{"formula": "Co at the Σ11 (113)[1-10] symmetric tilt grain boundary in fcc Cu", "case": "one solute atom per 0.85 nm²", "xc": "r2SCAN", "remark": "not checked against measurements", "ΔE_seg,FS from substitutional bulk Cu, minimum-energy site on either fracture surface, negative if bound [eV]": 0.00}
{"formula": "Zn at the coincidence interface of Cu(111) with N-terminated TiN(111)", "case": "one solute atom per 0.66 nm², matched at 4:3 surface cells, rotated by 30°, TiN strained by -2.4% and -2.4%", "xc": "r2SCAN", "remark": "not checked against measurements; an idealized interface, with no sites tried inside the TiN", "solute free-surface segregation energy, TiN fracture surface vs bulk Cu substitutional site (negative if favourable) [eV]": -0.42}